DFT results

N5 Ti3 Zr2 (C2/m) was studied in PBE (remark: doubtful: it includes the strain energy of another functional's geometry), where its ΔHf equals -1.69 eV per atom.